{"formula": "orthorhombic barium tetraborate", "sg": "Pmn2₁", "xc": "r2SCAN", "bulk modulus [GPa]": 169}
{"formula": "orthorhombic titanium(IV) oxide", "sg": "Pbca", "observed": "TiO2 (rutile, P42/mnm): bulk modulus = 216 GPa", "xc": "r2SCAN", "bulk modulus [GPa]": 218}
{"formula": "CsMoTcO7", "sg": "Pmn21", "xc": "r2SCAN+U+rVV10", "bulk modulus [GPa]": 37}
{"formula": "half-Heusler MnPtBi", "xc": "r2SCAN+rVV10", "bulk modulus [GPa]": 108}
{"formula": "orthorhombic TiCuGe", "sg": "Pnma", "xc": "r2SCAN", "bulk modulus [GPa]": 148}
{"formula": "monoclinic KNaBaO₂", "sg": "P2₁/m", "xc": "r2SCAN+rVV10", "bulk modulus [GPa]": 49}
{"formula": "rhombohedral KTi₃N₄", "sg": "R-3m", "xc": "PBEsol", "bulk modulus [GPa]": 183}
{"formula": "cubic Sm₆Ni₁₆Si₇", "sg": "Fm-3m", "xc": "r2SCAN", "bulk modulus [GPa]": 142}